Crystal	Symmetry	System	Theory	Remark	Result
amorphous In-Ga-Zn oxide (In:Ga:Zn = 1:4:1)	-	O atom (bonded to 1 Ga and 2 Zn; 2.79 Å from the defect) at an O vacancy holding one H (charge +1; as H on metal; the missing O was bonded to 1 In, 1 Ga and 1 Zn; nearest metals Ga at 2.1 Å, Zn at 2.1 Å, In at 2.7 Å, Ga at 2.7 Å and Zn at 3.1 Å)	r2SCAN	such values missed their lab check; a learned potential made the glass	¹⁷O quadrupole coupling constant (C_Q) 3.24 MHz; quadrupolar asymmetry 0.78
monoclinic ZrO2	P21/c	F on O's site next to Y on Zr's site, charge +1, spin 1/2, on the O site with 3 Zr at a mean 2.09 Å, about C1 symmetry, nucleus: O with 3 Zr at 2.07 to 2.18 Å, 2.59 Å from the atom with the most spin	PBEsol on HSE06 geometries	-	¹⁷O isotropic hyperfine coupling constant -12.3 MHz; electron–nuclear dipolar coupling constant T for ¹⁷O (A∥ = A_iso + 2T) -23.0 MHz; ¹⁷O quadrupole coupling constant -2.30 MHz; Voronoi spin population of the atom 0.151 electrons
scission of surface-bound SiH2SiH into surface-bound SiH2 and SiH on the Co/Si termination of CoSi2(110)	-	-	harmonic transition-state theory on optB88-vdW//rev-vdW-DF2	the same calculation in rev-vdW-DF2 missed its lab check on barriers; the barrier may be far too high, as the path may not begin at the reactant's lowest pose; no saddle, as the path falls straight to the products	200 °C forward rate constant, log10(k/s⁻¹) 5.8; 300 °C forward rate constant, log10(k/s⁻¹) 7.1; 400 °C forward rate constant, log10(k/s⁻¹) 8.0; log10 k_b (s⁻¹ per site, unit coverages) at 300 °C 9.0
amorphous phase of In-Ga-Zn-O with 3:2:1 cation stoichiometry	-	Ga atom (bonded to 4 O; 3.26 Å from the defect) at an O vacancy with two H 2.1 and 4.1 Å away (charge +2; as one H on metal and a hydroxyl; the missing O was bonded to 1 In and 2 Ga; the metals nearest to the vacant site are Ga at 2.4 Å, In at 2.5 Å, Ga at 2.6 Å, In at 3.2 Å and In at 3.3 Å)	r2SCAN	not checked against measurements; a learned potential made the glass; without the cell's charged background, about 0.2 eV higher per unit of positive charge; with the core hole its sign may differ	initial-state Ga 1s core-level shift (CLS) from the mean Ga binding energy in the defect-free film 0.55 eV; change in the atom's initial-state Ga 1s binding energy on introducing the defect 0.30 eV
2H-molybdenum ditelluride	-	cadmium at the molybdenum position (Cd_Mo)	r2SCAN+rVV10 with HSE06 band edges	not converged with the cell's size; a charge may not be stable	ε(1+/2+) − E_v 0.11 eV; E_c − ε(1+/2+) 1.07 eV
clean (100) surface of copper	-	Cl atom (in ClH2Si; bonded to Si) of the adsorbed product of the step SiH2Cl2 → SiH2Cl* + Cl*, at a coverage of 0.99/nm²	PBEsol ΔSCF on r2SCAN+rVV10 geometries	not checked against measurements; the product may have lower forms	ΔBE(Cl 2p3/2) vs. Cl bonded to Si in SiH2Cl2(g) (adsorbate-free surface work function Φ added) -2.79 eV
4H-SiC(0001), with one H on each top Si atom	-	reaction Si-H* + ZnEt2 → Si-ZnEt* + C2H6 (ligand exchange on a hydrogen-ended surface), 0.98 nm² supercell	transition-state theory on HSE06-D3(BJ)//r2SCAN+rVV10 with a CCSD(T) cluster correction	not checked against measurements; on the hexagonally stacked one of this polytype's two terraces	log10 of the barrier-crossing rate in s⁻¹ per vacant site from the gas phase at 100 °C and 1 Torr -18.0; log10 of the barrier-crossing rate in s⁻¹ per vacant site from the gas phase at 200 °C and 1 Torr -13.9; log10 of the barrier-crossing rate in s⁻¹ per vacant site from the gas phase at 300 °C and 1 Torr -11.2; log10 of the barrier-crossing rate in s⁻¹ per vacant site from the gas phase at 400 °C and 1 Torr -9.2; lg(k/s⁻¹) for passage over the barrier from the adsorbed state at 100 °C -12.9; lg(k/s⁻¹) for passage over the barrier from the adsorbed state at 200 °C -7.4
layered hexagonal AlN kept flat, O substituting on 6.25% of the anion sites, with vacancies on 2.08% of the cation sites compensating	-	clamped to the wurtzite phase's (0001) plane at 0% biaxial strain, Al47N45O3 cell	r2SCAN+rVV10	-	effective number of nearest neighbors of Al 3.6; average bond length l_av of Al 1.821 angstrom; effective number of nearest neighbors of N 3.6; average bond length l_av of N 1.824 angstrom; effective number of nearest neighbors of O 2.3; average bond length l_av of O 1.772 angstrom
a free-standing (011) film of 8 cation layers cut from polar orthorhombic (Pca21) Hf0.5Zr0.5O2	-	polar axis c, Hf and Zr in alternate planes, 1×2 cell, with 1 × (OH⁻ added on the positive face and H⁺ added on the negative face) per 75 Å² cell	LDA on r2SCAN+rVV10 geometries	not checked against measurements; includes the effect of the field from its faces' net charge; the bare film is only metastable	E(products) − E(reactants) per pair of charges put on the faces when the bare slab takes up H2O -3.180 eV
A-lanthanum oxide	-	zirconium-vacancy pair (Zr_La–V_O), charge -2, spin 3/2, on the O site with 4 La at a mean 2.39 Å, about C3v symmetry, nucleus: O with 4 La at 2.34 to 2.49 Å, 5.9 Å from the atom with the most spin	r2SCAN on HSE06 geometries	in a test radical the isotropic part was over 25% off the all-electron value	¹⁷O isotropic hyperfine coupling constant -2.11 MHz; electron–nuclear dipolar coupling constant T for ¹⁷O (A∥ = A_iso + 2T) -0.20 MHz
α-cristobalite SiO2(101) surface with 4.9 single silanol groups per nm²	-	band of the Zr-O stretch of OH bonded to Zr (the higher in wavenumber of 2 such; one mode per cell) at the reacting site before the step Zr-O-H* + Hf(NMe2)4 → Zr-O-Hf(NMe2)3* + HNMe2 (earlier: ZrCl4 binds at O-H and loses Cl as HCl, then H2O replaces the grafted group's Cl with OH, releasing HCl (three times)), cell area 1.6 nm²	rev-vdW-DF2	-	mean internuclear distance r of the bonds taking part in the stretch 1.926 angstrom
the reaction Rh(CH3)(PF3)2* + H* → Rh(PF3)2* + CH4* on Rh(100)	-	-	optB88-vdW//rev-vdW-DF2	this method puts whole depositions too far uphill; a bond is so stretched that an adsorbate may be little more than its pieces; a ligand is bound by another atom than usual	Δ_rE for separately adsorbed species -0.02 eV
2H-MoS2	P63/mmc	vacancy of Mo next to interstitial H, 2H polytype, at the measured lattice, charge -3, Cs symmetry, local vibrational mode: the highest of 3, mainly a stretch of S-H	r2SCAN	the structure may be metastable in r2SCAN	harmonic vibrational frequency 2558 cm-1; harmonic vibrational frequency of the deuterated defect (H → D) 1836 cm-1; harmonic LVM frequency with S-34 replacing one S-32 atom located 1.35 Å from the defect's H atom 2556 cm-1
SiHI3(a) → SiI3(a) + H(a) step on the C49-TiSi2(021) slab terminated by Si (bulk cell with a < c < b)	-	-	r2SCAN+rVV10//rev-vdW-DF2	not checked against measurements; the surface itself rearranges; an adsorbate has partly split	Δ_rE for separately adsorbed species -1.40 eV
near-surface outward diffusion of atomic P in the Al-terminated RuAl(100) slab	-	P at 1.4 atoms/nm², initial state the most stable site 2.15–4.3 Å beneath the surface, final state the most stable surface site	rev-vdW-DF2	not checked against measurements; metastable, as a structure with a displaced host atom lies over 1 eV lower; the saddle leads to a state with a displaced host atom; not the effective barrier, as the route passes a lower minimum that would trap the atom	saddle-point energy relative to the initial site, ZPE not included 0.07 eV
amorphous phase of In-Ga-Zn-O with 2:1:3 cation stoichiometry	-	O atom (bonded to 1 Ga and 3 Zn; 3.04 Å from the defect) at an O vacancy (charge 0; the missing O was bonded to 2 In, 1 Ga and 1 Zn; nearest metals In at 2.3 Å, In at 2.4 Å, Zn at 2.5 Å, Ga at 3.0 Å and Zn at 3.2 Å)	LAK on r2SCAN geometries	such values missed their lab check; a learned potential made the glass	¹⁷O quadrupole coupling constant (C_Q) -3.28 MHz
diamond cubic Si	Fd-3m	Bi on Si's site next to interstitial Ni, net spin 0 μB at charge +1 and 1 μB at charge 0	DD-r2SCAN	the pair isn't bound at some charges	ε(0/1+) − E_v 0.99 eV; E_c − ε(0/1+) 0.16 eV
one F atom replacing one O atom in amorphous Ga-Zn oxide (Ga:Zn atomic ratio 5:1)	-	O site originally coordinated by two Ga at 1.81 and 1.92 Å and one Zn at 2.02 Å	DD-PBE0	a learned potential made the glass; not checked against measurements; one site in one model	energy of reaction of ½F2 with the oxygen vacancy of charge 0 to give a filled site of charge +1 (Fermi level at the bottom of the conduction band, negative if energetically favourable) -3.26 eV; energy of reaction of ½F2 with the oxygen vacancy of charge +2 to give a filled site of charge +1 (Fermi level at the bottom of the conduction band, negative if energetically favourable) -5.74 eV
wurtzite gallium nitride	-	manganese-nitrogen pair (Mn_Ga–N_i), charge +1, spin 2, about Cs symmetry, nucleus: Ga with 4 N at 1.90 to 2.01 Å, 3.44 Å from the atom with the most spin, mean of 2 alike	HSE06	a state with opposed spins is lower; not HSE06's ground state; the isotropic part lacks core polarization	⁶⁹Ga principal hyperfine coupling constant (smallest in magnitude) 11.7 MHz; ⁶⁹Ga principal hyperfine coupling constant (second largest in magnitude) 11.9 MHz; largest-magnitude principal value of the ⁶⁹Ga hyperfine tensor 27.6 MHz
one additional N atom incorporated in an amorphous Ta75Si25 matrix	-	ensemble mean over cells, highest-energy saddle on the easiest percolating route	r2SCAN	a learned potential made the glass	nearest-neighbour distance of N 1.90 angstrom; nitrogen coordination number 4.7
hydroxylated bixbyite In2O3(111), with 3.4 bridging OH per nm²	-	F atom (in F5W; bonded to W, and to In of the surface; one of 2 alike) of the adsorbed product of the step O-H* + WF6 → O-WF5* + HF, coverage 0.56 per nm²	r2SCAN ΔSCF on r2SCAN+rVV10 geometries	not checked against measurements; the product may have lower forms	F 1s core-level shift (CLS) from the line of F bound to W in gas-phase WF6 -2.98 eV; F 1s CLS in the initial-state approximation, relative to F bonded to W in isolated WF6 molecules -1.70 eV; F 1s BE shift due to final-state effects, referenced to F bound to W in WF6 vapor -1.28 eV
(0001) face of bare cobalt	-	ordered monolayer of the alcohol C12H26O (R-OH → RO* + ½ H2, R = dodecyl), packing density 4.76 molecules/nm², 1 per supercell	optB88-vdW on rev-vdW-DF2 geometries	not checked against measurements; noisy by about 0.05 eV	substrate workfunction (WF) before SAM deposition 5.24 eV
(Zn, W)-codoped w-GaN with Zn on 25% and W on 8.33% of cation sites	-	zero pressure, single Ga32Zn12W4N48 SQS realization, lowest switching path found with all atoms free to move independently, 48 f.u.	r2SCAN+rVV10	not checked against measurements	polarization switching barrier 105.8 meV per formula unit
HfO2-on-SiO2 dielectric stack on the (001) surface of silicon	-	Si atom (bonded to 3 O at 1.61 to 1.62 Å and 1 Si at 2.35 Å; bonded to the added O; 0.1 Å into the Si from the Si/SiO2 interface at the channel's upper face) at interstitial O (charge 0; 1.4 Å into the amorphous SiO2 from the Si/SiO2 interface at the channel's upper face) in a stack	PBEsol ΔSCF on HSE06 geometries	atoms' shifts narrowly missed their lab check; one small model of the interface; atoms move off their sites; the frozen core made Si's shifts 12% too large in test molecules	ΔE_B(Si 2p) relative to the same atom in the defect-free system 0.41 eV; initial-state contribution to the Si 2p core-level shift relative to the same atom without the defect -0.11 eV; core-hole screening contribution to the Si 2p shift with respect to the same atom in the absence of the defect 0.52 eV